DFT results

1. MnFeCo3Ni3 in P-4m2, +1% (001) biaxial strain: PBE volume per atom 11.2 A^3/atom
2. Cu3In2AlO6 in C2/m, +4.5% axial strain in the [001] direction: PBE electron effective mass m* 0.50 m₀